Calculated properties

When ordered Rb0.5Li0.5LuTe2 (space group R-3m) is calculated with DFT-r2SCAN, the total magnetic moment per atom is 0.00 Bohr magnetons per atom.
When MnPt2Be (space group I4/mmm) is calculated with DFT-r2SCAN, the calculated density is 14.18 g/cc, the cohesive energy (E_coh) is 5.24 eV per atom and the electronic density of states at the Fermi level N(EF) is 0.146 per eV per atom.
We ran r2SCAN+U on NaFePd2O6 (space group P21/m) and found that its largest atom-resolved magnetic moment is 3.98 μ_B and its net magnetization is 0.00 T.
When MgTi2O4 (space group P-4m2) is calculated with DFT-PBE, the calculated density is 3.96 g/cc, the formation energy with respect to competing phases is 4 meV per atom, the cohesive energy (E_coh) is 6.33 eV per atom and the electronic density of states at the Fermi level N(EF) is 0.37 per eV per atom. Experiment gives MgTi2O4 (spinel, Fd-3m) a density of 4.05 g/cm³ (pycnometry).